Computed values

- gas-phase F-loss channel [ZrF3(NH2)]⁺ → [ZrF2(NH2)]⁺ + F: ωB97M-V//ωB97X-D3(BJ) (remark: not checked against measurements) ΔE of dissociation at 0 K 3.91 eV